First-principles data

## rock salt HfC (Fm-3m), substitutional oxygen on the carbon site, 1 in 16
DFT-LDA results
remark: doubtful: it includes the strain energy of another functional's geometry
substitution energy E_sub: -5.0 eV

## WMoO₆ (P4mm), substitutional tantalum on the tungsten site, under -1.5% of biaxial strain in the (001) plane, 1 in 4
DFT (PBE) results
cell parameter a: 5.251 Å
c-axis lattice parameter: 4.208 Å
average distance from the dopant site to its 5 nearest neighbors: 1.925 Å
ΔV_atom/V_atom: 0.915 %